| crystal | system | functional | remark | result |
|---|---|---|---|---|
| clean Ge(111)-2×2 with adatoms | reaction SiH2I2(g) → SiH2I* + I* (dissociative adsorption; SiH2I goes to the Ge rest atom and I to the Ge adatom) at an adatom and the nearest rest atom (bare Ge and bare Ge), 1.66 nm² cell | RPBE//r2SCAN+rVV10 | not checked against measurements | adsorption energy of the reactant before it reacts (negative values mean binding) 0.20 eV; reaction energy relative to the separated reactants -0.70 eV |
| α-cristobalite SiO2(101) with 4.9 single silanols per nm² | reaction O-SnBr3* + NH3 → O-SnBr2(NH2)* + HBr (co-reactant's ligand exchange; following O-H* + SnBr4 → O-SnBr3* + HBr; the grafted Sn is bonded to one O of the surface), 1.63 nm² cell | RPBE//r2SCAN+rVV10 | not checked against measurements | ΔE<sub>ads</sub> of the pre-reaction complex (negative when bound) -0.62 eV; ΔE<sub>rxn</sub> (separated reactants → separated products) 0.74 eV; E(separated products) − E(separated reactants) at the best site found 0.69 eV; reaction energy from isolated reactants to adsorbed products (before desorption) 0.69 eV; ΔE for desorption of the volatile product 0.06 eV |
| NH<sub>2</sub>/NH-terminated β-Si<sub>3</sub>N<sub>4</sub>(0001) (6.0 NH<sub>2</sub>/nm², 6.0 NH/nm²) | etch step (*N)2HfF2 + HCl(g) → (*N)HfClF2 + *NH (HCl breaking the Hf-N back bond; once the site has reacted with 1 HF; Hf in place of the reacting Si atom; the site also has a dative bond to *NH; the site also has a dative bond to *NH2), 1.50 nm² surface cell | RPBE//r2SCAN+rVV10 | not checked against measurements; a proton is already shared or passed in the adsorbed state | ΔE<sub>ads</sub> prior to reaction (< 0 when bound) -0.52 eV |
| AlN(10-10) clean surface | reaction NH3(g) → NH2* + H* (dissociative adsorption; NH2 goes to the Al atom and H to the N atom) at two top atoms that face each other across a trough (bare Al and bare N), 1.23 nm² surface cell | ωB97M-V//r2SCAN+rVV10 | not checked against measurements | adsorption energy of the reactant before it reacts (negative values mean binding) -1.89 eV; reaction energy relative to the separated reactants -2.06 eV |
| Si(100)-(2×1), with one H on each dimer atom | reaction Si-H* + AlMe2Cl → Si-Me* + AlHMeCl (ligand's swap with surface hydrogen), 1.18 nm² cell | r2SCAN+rVV10 | not checked against measurements | ΔE<sub>ads</sub> of the pre-reaction complex (negative when bound) -0.59 eV; ΔE<sub>rxn</sub> (separated reactants → separated products) 0.06 eV; reaction energy from isolated reactants to adsorbed products (before desorption) -0.43 eV; ΔE for desorption of the volatile product 0.49 eV |
| hydroxylated (0001) surface of α-Al<sub>2</sub>O<sub>3</sub> with a bridging OH density of 15.3 nm⁻² | reaction O-H* + Cu(hfac)2 → O-Cu(hfac)* + Hhfac (first ligand exchange), 1.37 nm² surface cell | HSE06-D3(BJ)//r2SCAN+rVV10 | not checked against measurements | adsorption energy of the reactant before it reacts (negative values mean binding) -1.94 eV; ΔE<sub>rxn</sub> from the separated reactants to the separated products 0.19 eV; energy of the separated products relative to the separated reactants, at the best site found -0.27 eV; reaction energy from separated reactants to adsorbed products, before desorption -0.82 eV; energy cost of desorbing the gaseous product from the surface 1.01 eV |
| InF<sub>3</sub>(01-12) surface | ligand transfer F* + SnCl4 → Cl* + SnFCl3, which hands Cl to a top In atom (originally bonded to 6 F), 1.17 nm² surface cell | ωB97M-V//r2SCAN+rVV10 | not checked against measurements | ΔE<sub>ads</sub> before reaction (negative if bound) -1.44 eV; ΔE<sub>rxn</sub> (separated reactants → separated products) 0.02 eV; reaction energy from the separated reactants to the adsorbed products, before desorption -0.50 eV; desorption energy of the gaseous reaction product 0.52 eV |
| hydroxylated ZrO<sub>2</sub>(-111) of the monoclinic phase, with 4.5 bridging OH groups per nm² | reaction O-H* + Si2Cl6 → O-Si(SiCl3)Cl2* + HCl (first ligand exchange; SiCl3 = trichlorosilyl), 1.33 nm² supercell | rev-vdW-DF2//r2SCAN+rVV10 | not checked against measurements; includes a rearrangement of the surface | ΔE<sub>ads</sub> of the pre-reaction complex (negative when bound) -2.19 eV |